{"compound": "Ti2NSb", "space_group": "P6_3/mmc, no. 194", "method": "DFT-PBEsol", "phonon-limited in-plane resistivity ρab at 300 K [μΩ cm]": 15.56, "c-axis resistivity due to electron-phonon scattering at 300 K [μΩ cm]": 19.31, "electron-phonon coupling constant λ": 0.368, "electron mean free path λ (300 K) [nm]": 7.248}